DFT results

When amorphous InGaZnO4 is calculated with r²SCAN (remark: a learned potential made the glass; this method's gaps are too narrow, to judge by measurements; larger cells give narrower gaps), the calculated electronic band gap, tail states included is 1.37 eV.